Computed values

We ran r²SCAN on r²SCAN+rVV10 geometries on a freestanding Hf0.5Zr0.5O2 membrane with (-111) faces and 6 cation layers, derived from the monoclinic P21/c polymorph (alternate hafnium and zirconium planes, bare faces, 2 gallium in place of hafnium and 1 oxygen vacancy per 44 Å² cell, dopants in the second cation layer) (remark: not checked against measurements; includes a move of the O vacancy to the surface) and found that its Ga incorporation energy per Ga (β-Ga2O3 in, monoclinic HfO2 out) is 1.011 eV per Ga and its change in vacuum-level discontinuity on dopant incorporation (surface near the dopants minus remote surface) is -0.05 eV.

When a free-standing wurtzite (P6_3mc) AlN(10-10) slab with 6 cation layers (1 Ga (on Al) per 92 Å² 3×2 cell, clean faces, dopants in the first cation layer) is calculated with LDA on r²SCAN+rVV10 geometries (remark: not checked against measurements), the solution energy (taking up wurtzite GaN and giving off wurtzite AlN) is -0.304 eV per Ga and the change in vacuum-level discontinuity on dopant incorporation (surface near the dopants minus remote surface) is 0.04 eV.